With B3LYP-D4/C-PCM with no outer waters, we obtain for Mn(OH)$_4$(H$_2$O)$_2$⁻ (aq) (octahedral, quintet) (remark: a structure keeps a stray imaginary mode) a d(Mn–OH) of 1.912 Å and a Mn–OH2 bond length of 2.511 Å.

With HSE06 (relaxed in HSE06), we obtain for an O vacancy holding two H in amorphous In-Ga-Zn oxide (In:Ga:Zn = 1:2:1) (mean over sites) (remark: a learned potential made the glass; not checked against measurements) a min. single-hop barrier (2 metal-bound H → 1 metal-bound H + OH, charge 0) of 1.16 eV and a ΔE‡ of the lowest-barrier H hop among metals, defect charge 0 of 0.67 eV.

Calculations on the reaction Ta(CH3)* + H* → Ta* + CH4* on N-terminated ε-TaN(10-11) with harmonic transition-state theory on r2SCAN+rVV10//rev-vdW-DF2 (remark: the same calculation in rev-vdW-DF2 missed its lab check on barriers; the saddle is only one stage's, and another may be higher; DFT didn't follow the whole path) yield a lg(k$_f$/s⁻¹) at 200 °C, site-normalised, unit coverages of -6.8, a lg(k$_f$/s⁻¹) at 300 °C, site-normalised, unit coverages of -3.2, a lg(k$_f$/s⁻¹) at 400 °C, site-normalised, unit coverages of -0.7 and a base-10 logarithm of the per-site reverse rate constant in s⁻¹ at 300 °C and unit coverages of 10.6.

With PBEsol ΔSCF on r2SCAN+rVV10 geometries, we obtain for an O atom (in O3Ru; bonded to Ru) of the adsorbed product of the step RuO4 → RuO3* + O* on clean (0001) surface of ruthenium (coverage 0.99 per nm²) (remark: its lab check passed, but had no case like this; the product may have lower forms) an O 1s binding energy (referenced to the Fermi level, calibrated to one measured line) of 529.67 eV.

Calculations on the H-transfer step from adsorbed CH$_2$CHCCH to the Mo(110) surface, CH$_2$CHCCH* → CH$_2$CHCC* + H* with harmonic transition-state theory on RPBE//rev-vdW-DF2 yield a log10 of the forward rate constant in s⁻¹ at 200 °C of 2.3, a log10 of the forward rate constant in s⁻¹ at 300 °C of 4.2, a log10 of the forward rate constant in s⁻¹ at 400 °C of 5.6, a base-10 logarithm of the per-site reverse rate constant in s⁻¹ at 300 °C and unit coverages of 3.6 and a common logarithm of the reaction probability per molecule striking the surface from the gas at 300 °C of 0.0.

Calculations on a free pair of neutral chlorine and osmium atoms (lowest electronic state found, relative to the separate atoms) with scalar-relativistic MP2 (remark: not checked against measurements) yield an interatomic potential at 0.6 Å of 974.5 eV, an interatomic potential at 0.7 Å of 574.3 eV, an interatomic potential at 0.8 Å of 346.5 eV and an interatomic potential at 0.9 Å of 210.5 eV.

Calculations on the 13 O atoms (those within 4 Å of the defect) at an O vacancy holding one H (charge -1; as H on metal; the missing O was bonded to 2 In and 2 Ga; nearest metals Ga at 1.9 Å, Ga at 2.4 Å, In at 2.5 Å, In at 2.6 Å and In at 2.7 Å) in amorphous InGaO_x (In/Ga = 1/2) with DFT (r2SCAN) (remark: not checked against measurements; a learned potential made the glass; metals trap two of the electrons, and in HSE06 such forms are almost never as stable as charge +1; without the cell's charged background, about 0.2 eV higher per unit of positive charge) yield an initial-state ⟨E$_B$(defect) − E$_B$(no defect)⟩ for the O 1s level of the same atoms of 0.08 eV.

Calculations on a surface Si atom (bonded to F and 2 Si, and to O of the adsorbate; 1.4 Å below the adsorbate-free surface's top heavy atom) beside reacted acetic acid (inserted into a surface Si-Si bond) on F–Si(100)(2×1) with one Si–F bond per dimer atom (coverage 0.85 per nm²) with r2SCAN+rVV10 (remark: other products may be lower) yield a length of the Si–F bond of 1.60 Å, a length of the shortest silicon–silicon bond of 2.32 Å, a longest Si-Si bond distance of 2.36 Å and a Si–O(ads) bond length of 1.64 Å.